Calculated properties

compound	method	remark	segregation energy from the same defect in bulk TiN (negative if bound) [eV]
diffusion of the pair of substitutional O and a vacancy on N sites along the Σ5 (001) twist grain boundary in rock-salt TiN	GGA-PBEsol	not checked against measurements	-1.75